Calculated properties

[transition-state theory on rev-vdW-DF2//r²SCAN+rVV10] bare Si(100), with buckled dimers (p(2×2)), etch step COF2(g) → COF (on 2 Si) + F (on 1 Si) (COF2 breaking its C-F bond), 1.18 nm² cell (remark: not checked against measurements): log10 of the first-order rate constant in s⁻¹ for reaction of the adsorbed reactant at 25 °C = 6.6, log10 of the first-order rate constant in s⁻¹ for reaction of the adsorbed reactant at 250 °C = 9.1, log10 of the first-order rate constant in s⁻¹ for reaction of the adsorbed reactant at 600 °C = 10.5
[LAK on r²SCAN geometries] amorphous InGaO_x (In/Ga = 1/1), O atom (bonded to 1 In and 2 Ga; 3.14 Å from the defect) at an O vacancy (charge +2; the missing O was bonded to 2 In and 1 Ga; nearest metals In at 2.1 Å, In at 2.7 Å, Ga at 3.0 Å, Ga at 3.1 Å and Ga at 3.2 Å) (remark: such values missed their lab check; a learned potential made the glass; includes a lasting rearrangement of the glass): ¹⁷O quadrupolar coupling constant C_Q = -4.65 MHz
[r²SCAN+rVV10] wurtzite-type GaN with zinc substituted on 8.33% and hafnium on 8.33% of the cation sites, (0001) thin film under -2% biaxial strain, one quasirandom Ga₄₀Zn₄Hf₄N₄₈ supercell: effective number of nearest neighbors of N = 4.0, average bond length of N = 1.943 Å
[HSE06 on r²SCAN geometries] amorphous InGaZnO4, O atom (bonded to 2 In and 1 Ga; to 3 In and 1 Ga without the defect; 2.24 Å from the defect) at an O vacancy (charge +2; the missing O was bonded to 3 In and 1 Ga; nearest metals In at 2.1 Å, Ga at 2.3 Å, In at 2.5 Å, In at 3.0 Å and Ga at 3.3 Å) (remark: such values missed their lab check; a learned potential made the glass; includes a lasting rearrangement of the glass): ¹⁷O quadrupolar coupling constant C_Q = 6.40 MHz